Computed values

r2SCAN+U shifted to the HSE06 gap predicts that NaFeIn2F6 (Fm-3m) has an optical absorption edge at 10 μm⁻¹ (direct transitions only) of 4.79 eV, an absorption coefficient at 589 nm from direct transitions of 0.00 per μm and a maximum theoretical PV efficiency for a 0.5-micrometer-thick absorber (direct absorption only) of 3.9 %. HSE06 gives Cs6HF5 (C2/m) a calculated E_g^dir of 4.71 eV and a calculated band gap in the presence of spin-orbit coupling of 4.65 eV. r²SCAN predicts that Ba2Au4GaSn3 (P-4m2) has a hyperbolic window width of 0.00 eV and a mean ε2 over 800–2500 nm (interband only, no Drude term) of 26. r²SCAN gives Sr2VO4Cl (Pbcm) an elastic stiffness constant C11 of 106 GPa, an elastic stiffness constant C12 of 33.0 GPa, an elastic stiffness constant C13 of 13.1 GPa, an elastic stiffness constant C22 of 125 GPa, an elastic stiffness constant C23 of 36.3 GPa and an elastic stiffness constant C33 of 109 GPa.